We ran DFT (r2SCAN) on RhCaAs (I4_1md) and found that its imaginary dielectric function ε2 (interband only) at 0.5 eV is 48, its imaginary dielectric function ε2 (interband only) at 0.75 eV is 22, its imaginary dielectric function ε2 (interband only) at 1 eV is 27, its imaginary dielectric function ε2 (interband only) at 1.25 eV is 27, its imaginary dielectric function ε2 (interband only) at 1.5 eV is 20 and its imaginary dielectric function ε2 (interband only) at 2 eV is 14.

When PtBaSb2 (Cmcm) is calculated with r²SCAN+rVV10, the imaginary dielectric function ε2 (interband only) at 3 eV is 10 and the imaginary dielectric function ε2 (interband only) at 5 eV is 7.2.